First-principles data

With LAK, we obtain for Ba2TaGeO6 in P4/mmm (using the Ba2TaSnO6 cell parameters) a density of states within about 0.2 eV of the Fermi level of 0.080 states/eV per atom.